DFT results

substitutional Al on the Si site at the Er3Si5(0001)/Si(111) interface, 1.3×10¹⁴ atoms/cm² / DFT-HSE06 (remark: an idealized interface; the same calculation in r2SCAN failed its lab check) / energy of the substitutional solute deep inside the Si region, relative to the primary interface site: 1.10 eV / energy for Si-site substitution in the third atomic layer of Si with respect to the main interfacial site: 0.46 eV / relative energy (Si site in the 2nd Si atomic layer vs. main interface site): 0.00 eV / energy at the Si site in the second atomic layer of Er3Si5 relative to the main interface site: 0.09 eV / energy difference ΔE (Si site in the bulk-like region of Er3Si5 minus main interfacial site): -0.10 eV
film of crystalline Ni3Ti on ZrO2, with 7 O/nm² at the interface / r²SCAN with HSE06 band edges (remark: a learned potential made the glass; doubtful) / Schottky barrier to the valence band: 3.596 eV
cubic PdAs2(100) on tetragonal BaTiO3(210) / r²SCAN+rVV10 with HSE06 band edges (remark: this method failed a lab check: a barrier's change between two metals on one substrate) / Schottky barrier to the conduction band: 0.28 eV / Schottky barrier to the valence band: 3.00 eV
film of cubic Mo(110) on hexagonal CaIn2P2(0001) / r²SCAN+rVV10 / shortest interatomic distance across the interface: 2.77 Å / interface dipole barrier: 0.15 eV